Simulation summary

| Crystal | System | Method | Remark | Result |
|---|---|---|---|---|
| reaction Ir(CH2CHCHCH2)(Cp)* + O* → Ir(CH2CHCCH2)(Cp)* + OH* on Ir(211) | - | r2SCAN+rVV10//rev-vdW-DF2 | this method puts whole depositions too far uphill | ΔE_r (each adsorbed species calculated separately) -1.07 eV |
| bare GaN(101̄0) surface | reaction Hf(NMe2)4 → Hf(NMe2)3* + NMe2* (dissociative adsorption), slab model with a 0.99 nm² lateral cell | HSE06-D3(BJ)//r2SCAN+rVV10 | not checked against measurements; other bonds change too | reaction energy with the separated reactants as the zero of energy, to the product -4.55 eV |
| OH-terminated amorphous InGaZnO₄ (6.9 OH/nm²) | reaction O-H* + O-SiH2(NHtBu)* → (O)2SiH2* + tBuNH2 (later ligand exchange; following O-H* + SiH2(NHtBu)2 → O-SiH2(NHtBu)* + tBuNH2; the grafted Si is bonded to one O of the surface), slab model with a 1.16 nm² lateral cell | HSE06-D3(BJ)//r2SCAN+rVV10 | not checked against measurements; may be largely strain; one patch of a glass that a learned potential made | ΔE_rxn (adsorbed products, before desorption) 0.60 eV |
| model of the native oxide film on cobalt, wurtzite CoO(0001) with bridging OH at a surface density of 5.7 nm⁻² | reaction C6H6N* + H* → aniline at a full inhibitor layer of aniline (bound by aniline + OH* → C6H6N* + H2O; 3.6 per nm²), 1.40 nm² of surface per supercell | HSE06-D3(BJ)//r2SCAN+rVV10 | r2SCAN+rVV10 missed its lab check on layers' densities and losses; other bonds change too | reaction energy to the separated products 2.31 eV; energy of desorption of the volatile product 1.57 eV |
| the reaction CoCl2* + Al* → AlCl* + CoCl* on Co(0001) | - | RPBE//rev-vdW-DF2 | this method puts whole depositions too far uphill | ΔE_r (each adsorbed species calculated separately) -1.12 eV |
| H-terminated Si₀.₇₅Ge₀.₂₅(001)-(2×1) apart from the reaction site, pseudomorphically strained to Si (−1.0%) | reaction Cl* + H* → HCl(g) (recombinative desorption) at the two atoms of one dimer (Si-Cl and Ge-H), slab model with a 2.36 nm² lateral cell | RPBE//r2SCAN+rVV10 | not checked against measurements; one random arrangement of the alloy | reaction energy to the separated products 1.99 eV |
| Ti(C₂H₅)Br₃* dissociation to Ti(C₂H₄)Br₃* + H* on the (110) face of the γ phase of TiAl, Al-terminated | - | rev-vdW-DF2 | this method puts whole depositions too far uphill | ΔE_r (each adsorbed species calculated separately) 0.07 eV |
| conversion of the ring species cyclo[CH(CH₂CH₃)CH₂CH₂CH₂CH₂]* to cyclo[C(CH₂CH₃)CH₂CH₂CH₂CH₂]* with release of H* onto Ru(101̄1) | - | optB88-vdW//rev-vdW-DF2 | not checked against measurements | ΔE_r (each adsorbed species calculated separately) 0.05 eV |
| the reaction CH3NH2* → CH2NH2* + H* on Ni/Si-terminated NiSi(111) | - | optB88-vdW//rev-vdW-DF2 | not checked against measurements | ΔE_r (each adsorbed species calculated separately) -0.25 eV |
| H loss from adsorbed Mo(NH₂)Br₂ to give Mo(NH)Br₂* and H* on β-Mo₂N(001) with Mo/N termination | - | optB88-vdW//rev-vdW-DF2 | this method puts whole depositions too far uphill | ΔE_r (each adsorbed species calculated separately) 0.05 eV |
| the reaction SiH2F2* → SiH2F* + F* on Si-terminated C49-TiSi2(021) (axes a < c < b) | - | r2SCAN+rVV10//rev-vdW-DF2 | not checked against measurements | ΔE_r (each adsorbed species calculated separately) -0.74 eV |
| bare (110) face of molybdenum | reaction InCp → In* + C5H5* (InCp = (cyclopentadienyl)indium), 1.12 nm² of surface per supercell | optB88-vdW//r2SCAN+rVV10 | not checked against measurements | final-state energy with products adsorbed, relative to reactants at infinite separation -3.40 eV |
| bare (111) face of copper | reaction RuO4 → RuO4* (between the inhibitors) at a full inhibitor layer of butanoic acid (bound by nPrCOOH → C4H7O2* + ½ H2; 6.1 per nm²), less one molecule per cell,, 1.48 nm² of surface per supercell | rev-vdW-DF2//r2SCAN+rVV10 | not checked against measurements; the inhibitors move aside, over an unknown barrier | final-state energy with products adsorbed, relative to reactants at infinite separation -1.99 eV |
| reaction CuCl* + H* → Cu* + HCl* on Al-terminated θ-CuAl2(001) | - | r2SCAN+rVV10//rev-vdW-DF2 | this method puts whole depositions too far uphill; the surface itself rearranges | ΔE_r (each adsorbed species calculated separately) 1.42 eV |
| a-SiO₂ with a surface OH coverage of 4.1 per nm² | reaction [C2H2N3]* + MoO2Cl2 → Cl* + [C2H2N3]MoO2Cl at a full inhibitor layer of 1,2,4-triazole (bound by triazole + OH* → C2H2N3* + H2O; 3.4 per nm²), 1.45 nm² of surface per supercell | r2SCAN+rVV10 | not checked against measurements; one patch of a glass that a learned potential made; the slab has a lower form | final-state energy with products adsorbed, relative to reactants at infinite separation -0.28 eV; reaction energy from the separated reactants to the separated products 0.43 eV |
| amorphous Si₄₀C₄₄H₆₀ (SiC:H, [H] = 42 at.%) | reaction Si-Si + HF → Si-F + H-Si of one molecule with one Si-Si bond, averaged over 3 representative bonds | r2SCAN on r2SCAN+rVV10 geometries | the same calculation in r2SCAN+rVV10 missed its lab check on reaction energies; the glass is a bond-switching model; many such bonds gave no path; at some sites the attacked bond doesn't fully break | overall reaction energy from the free gas molecule and guest-free glass to the product (negative if downhill) -0.02 eV |